* KNaCdSn in F-43m: PET-MAD-S 1.6 (machine-learned potential) enthalpy of formation -0.21 eV/atom
* CsVSSe2 in P-1: N12 enthalpy of formation -0.85 eV/atom
* SrCaLi2P2 in P-3m1: r²SCAN enthalpy of formation -1.17 eV/atom
* MgHfNi4 in F-43m: PBEsol enthalpy of formation -0.42 eV/atom
* Al3PSb2 in Pmm2: LDA (remark: doubtful: it includes the strain energy of another functional's geometry) enthalpy of formation -0.29 eV/atom
* Cd3Se2Te in C222: PET-OMAD-S+D3(BJ) (machine-learned potential) enthalpy of formation -0.40 eV/atom
* Au5Sn in C2/m: r²SCAN enthalpy of formation 0.00 eV/atom; vs observed: Au5Sn (ζ′, hcp, R32): formation enthalpy -34.8 kJ/mol
* La2CoNi5Cu4 in Cmmm: HSE06 (remark: doubtful: it includes the strain energy of another functional's geometry) enthalpy of formation -0.22 eV/atom
* Cu2Al2Se3S in C2: SevenNet-0 (machine-learned potential) enthalpy of formation -0.69 eV/atom
* AgZnPO4 in I-4: RPA@r2SCAN enthalpy of formation -1.81 eV/atom
* W2MoS5Se in Cm: rVV10 enthalpy of formation -0.86 eV/atom
* NaAlZrO4 in I-4: r²SCAN enthalpy of formation -3.03 eV/atom
* Sn2Si2Ge3C in Cmm2: MS2 (remark: doubtful: it includes the strain energy of another functional's geometry) enthalpy of formation 0.35 eV/atom
* FrTl2NbSe3S in Cm: PET-MAD-S 1.6 (machine-learned potential) enthalpy of formation -0.95 eV/atom
* IrSF in P3m1: vdW-DF-C09 enthalpy of formation -0.95 eV/atom
* Y2ScInN4 in Pmm2: PBEsol enthalpy of formation -1.39 eV/atom
* CuAuAgIn in I-4m2: r2SCAN+rVV10 enthalpy of formation -0.07 eV/atom
* Ga3AlSb3N in Pmm2: r²SCAN enthalpy of formation -0.14 eV/atom
* CsRbLi4AsP in Pmm2: r2SCAN+rVV10 enthalpy of formation -0.68 eV/atom
* Cr3W5 in Im-3m: r²SCAN enthalpy of formation 0.15 eV/atom
* NaScCu2Cl6 in R-3: r²SCAN enthalpy of formation -1.62 eV/atom
* CaAg2Se2 in P-3m1: PBEsol enthalpy of formation -0.83 eV/atom
* V2Cr3 in I4/mmm: HSE06 enthalpy of formation 0.50 eV/atom
* Mg2PtAg in Fm-3m: r²SCAN enthalpy of formation -0.59 eV/atom
* RbZnP in P6_3/mmc: HSE06 enthalpy of formation -0.48 eV/atom
* MgLa4Al in P4/mmm: BEEF-vdW enthalpy of formation -0.14 eV/atom
* Ni9In2Sb in P-3m1: r²SCAN enthalpy of formation -0.07 eV/atom
* Nb2Pt3 in I4/mmm: PET-OMat-S (machine-learned potential) enthalpy of formation -0.59 eV/atom
* Ba2GeTe4 in P2_1/m: rSCAN (remark: doubtful: it includes the strain energy of another functional's geometry) enthalpy of formation -1.22 eV/atom
* ScMg3 in P6_3/mmc: r2SCAN+rVV10 enthalpy of formation -0.04 eV/atom
* HfTaMoRu in P4mm: HSE06 (remark: doubtful: it includes the strain energy of another functional's geometry) enthalpy of formation -0.47 eV/atom
* La2PtTe in R-3m: HSE06 enthalpy of formation -1.53 eV/atom